Computed values

[r²SCAN] Mn3CP (Cmcm): mean Bader basin volume (Mn) = 9.7 Å³, mean Bader basin volume (C) = 9.9 Å³, mean Bader basin volume (P) = 16.1 Å³
[r²SCAN] RuIrGe2 (Pmc21) (remark: metallic, and in good metals electrons carry most of the heat): electronic thermal conductivity by Wiedemann Franz at 300 K = 12 W/(m K), bulk over shear modulus = 2.13, longitudinal sound speed = 5.24 km/s, transverse sound speed = 2.82 km/s, mean sound speed = 3.15 km/s, Debye temperature = 381 K, minimum lattice thermal conductivity = 1.0 W/(m K)